First-principles data

pyrite-type RhS₂ by r2SCAN meta-GGA (remark: the magnetic order is undecided) -> maximum on-site magnetic moment 0.35 μB, magnetization 0.00 T, spin polarization ratio at the Fermi energy (absolute value) 0.0 %, FM stabilisation energy against the most favourable competing order -1 meV per magnetic atom
HfZr₂I₂Br₄ in Cm by r2SCAN, averaged at 300 K -> ⟨m_h*⟩ 0.65 m₀
CsPbSF in Pmn21 by r2SCAN meta-GGA -> calculated band gap E_g 2.01 eV
SrGeSeS in Cmc21 by r2SCAN+rVV10 -> mass density 4.57 g/cc, decomposition energy (negative if stable) 20 meV atom⁻¹, cohesive energy E_c 4.32 eV per atom
WSeS in P6̄m2 by optB86b-vdW -> volume per atom 19.3 Å3/atom
NaTa(BO₃)₂ in R3̄, temperature: 300 by r2SCAN meta-GGA -> phonon thermal conductivity κ_ph in the direction where it is highest, from the Boltzmann equation with r2SCAN at 300 K 8.32 W/m-K, average LTC at 300 K excluding isotope scattering, from r2SCAN Boltzmann transport calculations 6.34 W/m-K, r2SCAN BTE 4ph share of heat-carrying phonon scattering at T = 300 K 11 %, phonon mean-free-path at a normalised accumulated thermal conductivity of 0.5 at 300 K (Peierls–Boltzmann equation, r²SCAN) 26.1 nm
CsCuBr₄ (cesium copper bromide) in P2₁/c by r2SCAN+rVV10 -> mass density 4.24 g/cc, cohesive energy E_c 2.68 eV per atom
Ba₁₆Re₆O₃₇ (barium rhenium oxide) in C2/m by r2SCAN meta-GGA -> mass density 6.81 g/cc, decomposition energy (negative if stable) -29 meV atom⁻¹, cohesive energy E_c 5.74 eV per atom
SnICl in Pnma, temperature: 300, bands: hse06, carriers: holes, doping: 19 by AMSET (r2SCAN's bands fitted to HSE06's, with spin-orbit coupling) -> fraction of hole scattering due to polar phonons in the pure crystal at 300 K 95 %, hole POP scattering rate at 300 K (undoped crystal) 440.8 per ps, thermoelectric power from AMSET for 10¹⁹ holes/cm³ at 300 K 471 μV K⁻¹
SrNbO₂N in Ima2 by r2SCAN meta-GGA -> net magnetic moment μ 0.00 Bohr magnetons per atom
AlSiCN in P3m1 by r2SCAN+D4 -> mass density 3.26 g/cc, decomposition energy (negative if stable) 39 meV atom⁻¹
stannite-type CuZn₂GaS₄ by r2SCAN meta-GGA -> r2SCAN-calculated ε_inf 6.30
K-Sr-Pt compound K₂Sr₂Pt in P3̄m1 by r2SCAN meta-GGA -> volume per atom 51.5 Å3/atom
HgVO₃ (mercury vanadium oxide) in P1̄ by r2SCAN, of the electrons alone -> optical birefringence 0.462, index of refraction (n) 2.406
KCuThS₃ (potassium copper thorium sulfide) in Cmcm by r2SCAN meta-GGA (remark: without LO-TO splitting) -> highest optical phonon frequency at Γ 335 cm⁻¹
CsRbCl₂F₂ in I4mm by HSE06 hybrid DFT -> calculated minimum vertical gap between the valence and conduction bands 4.71 eV